Computed values

According to r2SCAN meta-GGA, V_O–S_O in β-gallium oxide (C2/m) (charge 0, on the O site with 3 Ga at 1.84 to 1.94 Å) (remark: such values missed their lab check, which had only other elements) has an initial-state Ga 2p binding-energy shift from the perfect crystal (one atom 1.1 Å from the defect's centre) of 0.41 eV, an initial-state Ga 2p binding-energy shift from the perfect crystal (one atom 2.2 Å from the defect's centre) of 0.22 eV, an initial-state Ga 2p binding-energy shift from the perfect crystal (one atom 2.5 Å from the defect's centre) of 0.08 eV, an initial-state Ga 2p binding-energy shift from the perfect crystal (one atom 3.3 Å from the defect's centre) of 0.53 eV and an initial-state Ga 2p binding-energy shift from the perfect crystal (one atom 3.4 Å from the defect's centre) of 0.12 eV.

According to r2SCAN meta-GGA, the As_Ga defect in zinc blende gallium arsenide (F-43m) (charge +2) (remark: such values missed their lab check, which had only other elements; one k-point can split like atoms by about 0.3 eV) has an initial-state Ga 2p binding-energy shift from the perfect crystal (mean over 9 atoms 4.0 Å from the defect's centre) of 0.53 eV and an initial-state Ga 2p binding-energy shift from the perfect crystal (mean over 3 atoms 4.1 Å from the defect's centre) of 0.53 eV.

According to r2SCAN meta-GGA, F_N–As_N in hexagonal gallium nitride (charge 0) (remark: such values missed their lab check, which had only other elements) has an initial-state Ga 2p binding-energy shift from the perfect crystal (one atom 4.2 Å from the defect's centre) of 0.10 eV.

According to r2SCAN meta-GGA, O_i–Hf_In in IGZO (InGaZnO4) (P2/m) (Ga and Zn ordered in rows, charge +1, on the In site with 6 O at 2.17 to 2.23 Å and the O site with 1 Ga at 1.94 Å and 3 In at 2.21 to 2.23 Å) (remark: such values missed their lab check, which had only other elements) has an initial-state Ga 2p binding-energy shift from the perfect crystal (one atom 3.0 Å from the defect's centre) of 0.25 eV, an initial-state In 3d binding-energy shift from the perfect crystal (mean over 2 atoms 3.1 Å from the defect's centre) of 0.18 eV, an initial-state Zn 2p binding-energy shift from the perfect crystal (one atom 3.2 Å from the defect's centre) of 0.25 eV, an initial-state Zn 2p binding-energy shift from the perfect crystal (mean over 2 atoms 3.9 Å from the defect's centre) of 0.40 eV and an initial-state Ga 2p binding-energy shift from the perfect crystal (one atom 6.3 Å from the defect's centre) of 0.55 eV.